## K2Ni(O2)2 [Immm, #71]
r²SCAN+U results
net magnetic moment μ: 0.0 μB per atom

## MoRu2Be20 [Fd-3m]
DFT (r2SCAN) results
net magnetic moment μ: 0.0 μB per atom

## MnCr4VS8 [C2/m]
DFT (r2SCAN) results
net magnetic moment μ: 0.0 μB per atom

## LaRe4B4 [P42/n]
DFT (PBE) results
net magnetic moment μ: 0.0 μB per atom

## ZnWO4 [F-43m]
hybrid DFT (HSE06) results
net magnetic moment μ: 0.0 μB per atom

## RbTlPbTe3 [Cmcm, #63]
r²SCAN+rVV10 results
net magnetic moment μ: 0.0 μB per atom

## LiSrAs [P6_3/mmc, #194]
DFT (PBE) results
net magnetic moment μ: 0.0 μB per atom

## rhombohedral KAsF6 [R-3, #148]
hybrid DFT (HSE06) results
net magnetic moment μ: 0.0 μB per atom